DFT results

| Crystal | Symmetry | System | Method | Result |
|---|---|---|---|---|
| K₂AuP | #63 | P-site S, in the growth that favours it most | r2SCAN+rVV10 with HSE06 band edges | formation energy in the +1 charge state with the Fermi level at the valence band maximum 0.10 eV; formation energy in the 0 charge state with the Fermi level at the valence band maximum 1.55 eV; formation energy in the -1 charge state with the Fermi level at the valence band maximum 3.20 eV |
| KCdSb | #129 | antisite Cd on the Sb sublattice, in the growth that favours it most | r2SCAN+rVV10 with HSE06 band edges | formation energy in the +2 charge state with the Fermi level at the valence band maximum 1.47 eV; formation energy in the +1 charge state with the Fermi level at the valence band maximum 1.10 eV; formation energy in the 0 charge state with the Fermi level at the valence band maximum 1.46 eV |
| beta-GeSe₂ | #14 | Ge-site Ga, site 4e at 0.33 0.69 0.23, in the growth that favours it most | r2SCAN+rVV10 with HSE06 band edges | formation energy in the +1 charge state with the Fermi level at the valence band maximum 0.70 eV; formation energy in the 0 charge state with the Fermi level at the valence band maximum 0.87 eV; formation energy in the -1 charge state with the Fermi level at the valence band maximum 1.49 eV |
| orthorhombic ZnSiN2 | Pna21 | Al on Zn's site, in the growth that favours it most | r2SCAN with HSE06 band edges | formation energy in the +1 charge state with the Fermi level at the valence band maximum -2.49 eV; formation energy in the 0 charge state with the Fermi level at the valence band maximum 2.31 eV |